DFT results

[r2SCAN] Sr2Rh4GaSn3 (#115): colour CIELAB (L*) = 79, colour CIELAB (a*) = 0.00, colour CIELAB (b*) = 3, colour CIELAB (C*) = 3
[r2SCAN] TiAl12 (#204): colour CIELAB (L*) = 89, colour CIELAB (a*) = 0.00, colour CIELAB (b*) = 0.00, colour CIELAB (C*) = 1
[r2SCAN] Ca3Pd4Sb2 (C2/m): colour CIELAB (L*) = 75, colour CIELAB (a*) = 4, colour CIELAB (b*) = 11, colour CIELAB (C*) = 11
[r2SCAN] LaPd2Ga3 (#191): colour CIELAB (L*) = 79, colour CIELAB (a*) = 6, colour CIELAB (b*) = 9, colour CIELAB (C*) = 11